| compound | symmetry | case | functional | result |
|---|---|---|---|---|
| SnSi₅ | Imm2, #44 | at 1.5 GPa | GFN1-xTB (tight binding) | lowest ω_opt(Γ) (< 0 if imaginary) 69.17 cm-1 |
| Rb₂SrSnIBr₅ | Pmmm, #47 | - | GGA-PBE | cell volume per atom 43.8 Å³/atom |